GaAlPAs in P3m1, +1.5% biaxial strain in the (0001) plane by DFT-HSE06 -> computed energy gap 1.78 eV